Q: What does PBE0-D3(BJ)//ωB97X-D3(BJ) give for the gas-phase dissociative electron attachment e⁻ + MeSO3H → CH3SO2⁻ + OH (parent molecule: methanesulfonic acid) (remark: not checked against measurements)?
A: The thermochemical onset at 0 K is 1.36 eV.